First-principles data

rhombohedral Bi2Se3 [R-3m] | rVV10 (remark: doubtful: the gap is so narrow that the bands may be crossed or inverted) | calculated bandgap 0.12 eV; vs experiment: band gap 0.27 eV (tetradymite, 298 K)